{"compound": "(11-20)-oriented CoNiAl6 surface", "space_group": "No. 160", "system": "film 5.5 angstroms in thickness", "method": "r²SCAN+rVV10", "DOS within ~0.2 eV of E_F [states/eV per atom]": 0.528, "spin polarization P close to the Fermi level [%]": -30.72, "maximum atom-resolved spin moment [Bohr magnetons]": 1.956}
{"compound": "Hf3S5Te", "space_group": "P31m", "system": "sheet, 4 layers", "method": "rVV10", "remark": "doubtful", "electron affinity (EA) [eV]": 5.08}
{"compound": "Pb8SSe3Te4", "space_group": "R-3m", "system": "neutral H interstitial, 32-atom cell, from the pure elements", "method": "BEEF-vdW", "remark": "doubtful: it includes the strain energy of another functional's geometry", "E_form [eV]": 1.38}
{"compound": "CrGaAl2", "space_group": "I4/mmm", "system": "neutral Cr-on-Ga antisite, 32-atom cell, from the pure elements", "method": "optB88-vdW", "remark": "doubtful: it includes the strain energy of another functional's geometry", "E_form [eV]": 0.81}
{"compound": "CsSr2BiO5", "space_group": "No. 71", "method": "PBEsol", "energy at which optical absorption first reaches 10 per micrometre [eV]": 2.439, "R(589 nm) [%]": 18.26, "refractive index at a wavelength of 589 nm": 2.485, "extinction coefficient κ (λ = 589 nm)": 0.120, "refractive index at a wavelength of 193 nm": 2.340, "extinction coefficient κ (λ = 193 nm)": 0.927}
{"compound": "B4PAs2Sb", "space_group": "Cm", "system": "(010) surface, 5.1 Å film", "method": "HISS+SOC", "computed VBM–CBM gap [eV]": 0.28}
{"compound": "Hf3Zr4N7", "space_group": "R3", "system": "neutral Zr vacancy (site 1 of 2), 28-atom cell", "method": "r2SCAN", "average nearest-neighbor outward relaxation at the defect site [angstrom]": 0.077, "maximum displacement of a host atom from its unrelaxed position [angstrom]": 0.133}
{"compound": "TiWMn4", "space_group": "F-43m", "system": "neutral H interstitial, 24-atom cell, from the pure elements", "method": "MACE-MPA-0 (machine-learned potential)", "E_form [eV]": 0.14}
{"compound": "Ir2Co3Ag", "space_group": "P3m1", "system": "(11-20) surface, 6.6 Å film", "method": "HSE06", "DOS within ~0.2 eV of E_F [states/eV per atom]": 0.292, "spin polarization P close to the Fermi level [%]": 2.81, "maximum atom-resolved spin moment [Bohr magnetons]": 2.251}
{"compound": "petedunnite (CaZnSi2O6)", "system": "substitutional Sb impurity at the Si site (SbSi), on 1 of 8 sublattice sites", "method": "mTASK", "cell spin magnetic moment [Bohr magnetons]": 0.997, "maximum atom-resolved spin moment [Bohr magnetons]": 0.275}
{"compound": "(010)-oriented Sr2Bi2O2S3 surface", "space_group": "No. 12", "system": "film 5.9 angstroms in thickness", "method": "PBEsol", "surface energy γ [J/m2]": 0.91}
{"compound": "TaVPd6", "space_group": "No. 123", "system": "substitutional Mo impurity at the vanadium site (Mo_{V}), on 1 of 4 sublattice sites", "method": "HSEsol", "remark": "doubtful: the average over energy may be far from the value at the Fermi level itself, and can even change the other way", "spin polarization P close to the Fermi level [%]": 69.35}